surface-bound CH₃CH(CH₃)NCHCH₃ on aluminum-terminated Ni₂Al₃(101̄1) by rev-vdW-DF2 (remark: this method missed its lab check on binding energies) => free energy of adsorption with harmonic vibrational contributions at 200 °C and 10 Pa -0.79 eV, free energy of adsorption with harmonic vibrational contributions at 300 °C and 10 Pa -0.50 eV, free energy of adsorption with harmonic vibrational contributions at 400 °C and 10 Pa -0.20 eV